LDA run on Cd2NiC10N4O8H14Cl4 (space group No. 2) finished: average volume per atom = 11.1 Å³ per atom
r²SCAN run on CaTe2O5 (space group No. 15) finished: calculated direct band gap = 4.067 eV
HSE run on Zn3P2O8 (space group P-1) finished: calculated band gap Eg = 5.23 eV
r²SCAN run on BaTa2S6 (space group No. 12), under biaxial strain of +1% in the (100) plane finished: orientationally averaged effective hole mass (harmonic average) = 0.610 m_e, elastic strain energy = 1.250 meV per atom, average in-plane normal stress (+ tensile, − compressive) = 0.789 GPa